DFT results

Task: estimate the HSE06 result for Sr₁₀Co₄N₉ [P4/n, No. 85].
Answer: calculated E_g 1.01 eV

Task: estimate the HSE06 result for SrZrB2S6 [R-3].
Answer: calculated E_g 2.57 eV

Q: What does HSE06 give for Y₃BiO₇ [Cmcm, No. 63]?
A: The calculated E_g is 3.10 eV.

Q: What does HSE06 give for InAlSb₂ [P4̄m2, No. 115]?
A: The calculated E_g is 1.27 eV.

Q: What does DD-RSH-CAM with spin-orbit coupling give for BaCaSi [P4/nmm, No. 129]?
A: The calculated E_g is 0.30 eV.

Task: estimate the HSE06 result for Be2SiS2Br4 [Ibam].
Answer: calculated E_g 4.59 eV

Task: estimate the HSE06 result for Bi₃NiGe₂Sb₃O₁₈ [P321, No. 150].
Answer: calculated E_g 2.06 eV

Task: estimate the HSE06+D3 result for GeSi₇ [I4̄2m, No. 121].
Answer: calculated E_g 0.99 eV

Task: estimate the GW (G0W0 from r2SCAN) result for Li₂MgHfZrN₄ [P2/c, No. 13] (start: r²SCAN).
Answer: calculated E_g 2.59 eV

Task: estimate the HSE06 result for BaSn₁₂Te₁₃ [R3̄, No. 148].
Answer: calculated E_g 0.54 eV

Task: estimate the r2SCAN result for Ni₉ZnGa₈ [P3̄1m, No. 162].
Answer: calculated E_g 0.00 eV

Task: estimate the G0W0 with spin-orbit coupling result for Cs₄Nb₄Mo₃O₁₄ [P6̄, No. 174].
Answer: calculated E_g 1.86 eV